{"compound": "(2×1)-reconstructed Si(100) carrying one H on every dimer atom", "system": "etch step (*O)(*Si)(*SiH)SiF + HF(g) + H2O(g) → (*O)(*Si)SiF2 + *SiH2 + H2O(g) (HF breaking the Si-Si dimer bond, with H2O as the proton's relay; O inserted in one of its back bonds), surface area of 1.18 nm² per cell", "method": "transition-state theory on r2SCAN+rVV10", "remark": "this method missed its lab check on barriers", "log10 of the rate constant of crossing the barrier in s⁻¹ (from the adsorbed state, 25 °C)": -6.0, "log10 of the rate constant of crossing the barrier in s⁻¹ (from the adsorbed state, 250 °C)": 1.2, "log10 of the rate constant of crossing the barrier in s⁻¹ (from the adsorbed state, 600 °C)": 5.0}
{"compound": "amorphous SiO2 with 4.1 OH/nm²", "system": "reaction O-H* + O-Hf(C5H5)(NMe2)2* → (O)2Hf(C5H5)(NMe2)* + HNMe2 (later ligand exchange; following O-H* + HfCp(NMe2)3 → O-Hf(C5H5)(NMe2)2* + HNMe2; the grafted Hf is bonded to one O of the surface), A = 1.45 nm² per surface cell", "method": "transition-state theory on HSE06-D3(BJ)//r2SCAN+rVV10", "remark": "r2SCAN+rVV10 missed its lab check on barriers; one patch of a glass that a learned potential made", "log10 of the rate constant of crossing the barrier in s⁻¹ (100 °C)": 8.5, "log10 of the rate constant of crossing the barrier in s⁻¹ (200 °C)": 9.4, "log10 of the rate constant of crossing the barrier in s⁻¹ (300 °C)": 10.0, "log10 of the rate constant of crossing the barrier in s⁻¹ (400 °C)": 10.4}